Calculated properties

PBE0-D3(BJ) predicts that gaseous SrF2 has an interatomic distance between the central strontium atom and the fluorine atom of the ligand of 2.111 angstrom, an intrinsic atomic orbital charge on the central Sr of 1.93 e and a Bader partial charge on the Sr centre of 1.69 e.